the product complex of the gas-phase ligand exchange RhCl3 + Al(C2H5)3 → Rh(C2H5)Cl2 + Al(C2H5)2Cl, singlet by ωB97M-V//ωB97X-D3(BJ) (remark: not checked against measurements; a ground state's spin is unsure) → relative enthalpy at 298 K (vs. separated reactants) -416.3 kJ/mol
an isolated pair of neutral C and Pb atoms, lowest electronic state found, spin-unrestricted by scalar-relativistic r²SCAN → expectation value of S² at a separation of 1.8 Å 2.05, expectation value of S² at a separation of 2 Å 2.19